monoclinic Ti5NiBPbSi (space group Pm) by GGA-PBEsol → density of states within about 0.4 eV of the Fermi energy 0.970 states/eV per atom, formation energy referenced to the Amm2 phases of Ti5NiBSi2 and Ti5NiBPb2 16.64 meV atom⁻¹
rhombohedral TlIn (space group R-3m) by DFT-LDA → density of states within about 0.4 eV of the Fermi energy 0.460 states/eV per atom
hexagonal NbWS4 (space group P-6m2), neutral tungsten monovacancy, calculated in a cell of 24 atoms by PBE+D3(BJ) → density of states within about 0.4 eV of the Fermi energy 0.666 states/eV per atom
trigonal Co2NiSi6 (space group P-3m1) by r²SCAN → density of states within about 0.4 eV of the Fermi energy 0.211 states/eV per atom
tetragonal BaSiGe (space group I4_1md) by r²SCAN → density of states within about 0.4 eV of the Fermi energy 0.317 states/eV per atom
pyrite-type platinum dibismuthide by PW91 → density of states within about 0.4 eV of the Fermi energy 0.408 states/eV per atom
monoclinic Cu3Se2 (space group Cm), indium incorporated on the copper sublattice (7-fold site), 1 in every 18 substituted by GGA-PBEsol → density of states within about 0.4 eV of the Fermi energy 0.501 states/eV per atom
TaNbSe2Te2 (space group P-6m2), neutral Te-on-Se antisite, 24-atom cell by r²SCAN (remark: doubtful) → density of states within about 0.4 eV of the Fermi energy 0.703 states/eV per atom
cubic manganese (space group Im-3m) by GGA-PBEsol (remark: doubtful) → density of states within about 0.4 eV of the Fermi energy 2.030 states/eV per atom
PdCd3 (space group Pm-3m), neutral Cd interstitial, 32-atom cell by vdW-DF-cx → density of states within about 0.4 eV of the Fermi energy 0.289 states/eV per atom
tetragonal ordered SnAs0.5P0.5 (space group P4/mmm) by DFT-LDA → density of states within about 0.4 eV of the Fermi energy 0.369 states/eV per atom
monoclinic ordered W0.75Mo0.25S0.5Te1.5 (space group Pm), chlorine incorporated on the tellurium sublattice (site 1 of 6), 8.33% Cl-doped by DFT-LDA → density of states within about 0.4 eV of the Fermi energy 0.279 states/eV per atom
rhombohedral ZrNbC2 (space group R-3m), neutral carbon self-interstitial, calculated in a cell of 28 atoms by r²SCAN → density of states within about 0.4 eV of the Fermi energy 0.252 states/eV per atom
rhombohedral PtTe (space group R-3m) by SCAN → density of states within about 0.4 eV of the Fermi energy 0.425 states/eV per atom
L12 PtNi3 (space group Pm-3m), silver incorporated on the platinum sublattice, 12.5% Ag-doped by GGA-PBE → density of states within about 0.4 eV of the Fermi energy 1.497 states/eV per atom, DOS spin polarization near E_F -56.27 %, net magnetic moment of the simulation cell (spin only) 18.54 μ_B, highest spin magnetic moment among all atomic sites 0.708 μ_B
TiTaNb2N4 (space group P3m1) by DFT-LDA → density of states within about 0.4 eV of the Fermi energy 0.308 states/eV per atom